compound; symmetry; system; method; result
trigonal Pt2TiS5Se; #156; phosphorus on the selenium site, site fraction 1/4; r2SCAN+D3(BJ); substitution energy 1.77 eV
monoclinic ordered Cd0.625Hg0.25Zn0.125S; #8; neutral missing cadmium atom (site 3 of 5), 48-atom supercell; hybrid DFT (HSE06); "computed largest spacing between adjacent energy levels near the Fermi level 1.563 eV; computed E_gap (HOMO-LUMO) 0.000 eV; max. atomic spin moment ms 0.309 μ_B"
monoclinic Sn2CdPbSe4; #10; iodine on the selenium site (next to 1 Cd, 2 Pb and 3 Sn), site fraction 1/16; hybrid DFT (HSE06); computed E_gap (HOMO-LUMO) 0.000 eV
cubic Al12Re; #204; indium on the aluminum site, 4.17% In-doped; DFT (PBEsol); electronic density of states near the Fermi level (within about 0.4 eV) 0.275 states/eV per atom